Within HSE06 hybrid DFT, substitutional Zn on the Si site in 4H-SiC (P6₃mc) (4H polytype, charge -1, spin 1/2, on the hexagonal site of Si, about Cs symmetry, nucleus: Zn with 4 C at 2.00 to 2.17 Å, part of the defect, 2.17 Å from the atom with the most spin) (remark: the isotropic part lacks core polarization) is found to have a ⁶⁷Zn A-tensor principal value closest to zero of -15.1 MHz, a ⁶⁷Zn principal hyperfine coupling constant (intermediate in magnitude) of -46.5 MHz and a principal component of A(⁶⁷Zn) with the largest absolute value of -49.2 MHz.
Substitutional C on the Al site in wurtzite AlN (P6₃mc) (charge 0, spin 1/2, about Cs symmetry, nucleus: N with 1 C at 1.48 Å and 3 Al at 1.94 to 2.03 Å, 1.48 Å from the atom with the most spin) was studied in DD-PBE0 on HSE06 geometries, where its ¹⁴N isotropic hyperfine coupling constant equals -3.54 MHz, its axial part b of the ¹⁴N hyperfine interaction (A∥ = a_iso + 2b) equals 1.91 MHz, its ¹⁴N nuclear quadrupole coupling constant equals 3.24 MHz and its spin density integrated over the atom's Voronoi cell equals 0.030 electrons.
An F atom (in C4HF6; bonded to C; F-C 1.34 Å; one of 4 alike) of reacted hexafluorobutadiene (turned into C4HF6 (with H from the slab, on Ru)) on Ru(0001) slab with H adatoms in threefold fcc sites at full monolayer coverage (areal coverage of 0.99 per square nanometer) was studied in RPBE ΔSCF on r2SCAN+rVV10 geometries (remark: not checked against measurements; other products may be lower), where its ΔE_B(F 1s) vs. C₄F₆(g) (F bound to C, 1.31 Å from its heavy neighbor) after adding the work function Φ of the adsorbate-free surface equals -2.78 eV.
Within rev-vdW-DF2, COH on the silicon-terminated (021) surface of C49-phase TiSi₂ (lattice parameters a < c < b) is found to have a q_Bader(ads) of -1.66 e, a work function change upon adsorption at one adsorbate per 1.36 nm² of -0.09 eV and a highest-frequency harmonic mode of the adsorbate of 3574 cm-1.
interstitial O in a non-crystalline In-Ga-Zn mixed oxide (In:Ga:Zn = 2:1:1 by moles of metal) (at a site where it rests at charge 0 as a peroxide ion, with O bonded to In at 2.25 Å, In at 2.38 Å, In at 2.43 Å, and O bonded to In at 2.27 Å, Ga at 2.34 Å, In at 2.47 Å) was studied in HISS (remark: a learned potential made the glass; not checked against measurements, and a related check on crystals missed; a single hole may be bound too weakly; one site in one model; includes a lasting rearrangement of the glass), where its (0/-) acceptor level below the conduction band equals 1.03 eV, its (-/2-) double acceptor level below the conduction band equals 1.49 eV, its (0/-) acceptor level above the valence band equals 2.22 eV and its (-/2-) double acceptor level above the valence band equals 1.76 eV.
Within r2SCAN meta-GGA, V_O in a TiN(001)/m-HfO₂(010)/TiN(001) stack (4-fold Hf-coordinated site in m-HfO₂, 9.4 Å from the electrode's outermost plane at interface 2, 9.4×10¹³ cm⁻²) (remark: one site in one model; not checked against measurements) is found to have a defect formation energy for electrons exchanged with the electrode Fermi level, with respect to O₂ molecules of 6.81 eV, a gettering energy of this site's O into the electrode on an inner N site, the N moving towards the interface or into it (negative if exothermic) of 6.90 eV, a scavenging energy for moving this site's O into an existing N vacancy in the electrode (negative = favourable) of 2.24 eV and an energy cost of taking O from this site to the nearer interface (negative = energy gain) of 0.93 eV.
Within one-shot HSE06 on r2SCAN+rVV10 orbitals and geometries, an isolated slab with 6 metal-atom layers built from bulk ferroelectric Pca21 Hf₀.₅Zr₀.₅O₂ in the (001) orientation (polar axis ∥ c, alternating Hf/Zr planes, 1 H₂O added per face per 26 Å², +/− faces from as-cut P) (remark: not checked against measurements; the film left that phase as it relaxed, and what it became depends on the search) is found to have a surface excess energy per unit area relative to the parent crystal and gaseous H₂O at 0 K, averaged over both sides of 0.464 J/m2 and a relative energy ΔE taking the bulk m-phase (P21/c) and isolated H₂O at 0 K as zero of 194.4 meV per cation.
WI₄ on tetragonal WSi₂(112) with Si termination was studied in RPBE//rev-vdW-DF2 (remark: the same calculation in rev-vdW-DF2 missed its lab check; the surface itself rearranges; some starts fell apart, so it may be short-lived), where its binding energy to the surface (negative if bound) equals -1.95 eV and its energy of formation from W(s), HI(g) and H₂(g) equals -2.28 eV.
Sc-substituted polar orthorhombic HfO₂ with Sc on 6.25% of cation sites and 1.56% of the O sites vacant to compensate it ((001) film with ε_xx = ε_yy = -3% in the film plane, one Hf₃₀Sc₂O₆₃ SQS supercell, all polar units switched together via the tetragonal phase) was studied in DFT (PBEsol) (remark: the same calculation in r2SCAN+rVV10 missed its lab check; real films switch at far lower fields), where its intrinsic coercive field from the maximum slope of the switching path, forward equals 15.0 MV/cm and its intrinsic switching field from the maximum slope of the energy path, backward equals 14.6 MV/cm.
Ni5 cluster adsorbed on monolayer MoSe₂ (not reacted with the substrate) was studied in DFT (PBEsol) (remark: the same calculation in r2SCAN+rVV10 missed its lab check; rests on an intact structure that is metastable against reacting with the surface), where its energy of the heaped or upright form less the flat-lying form equals 0.07 eV.
Within optB88-vdW//rev-vdW-DF2, cyclo-CH₂CH₂CHCHCH adsorbed on Cu(111) (remark: the same calculation in rev-vdW-DF2 missed its lab check) is found to have a ΔE_form (ref. CH₄(g) and H₂(g)) of 5.06 eV.
the gas-phase reaction SnH3(NiPr2) → SnH2 + HNiPr2 was studied in r2SCAN-D4//PBE0-D3(BJ) (remark: not checked against measurements), where its ΔrH(298 K) equals 63.3 kJ mol⁻¹.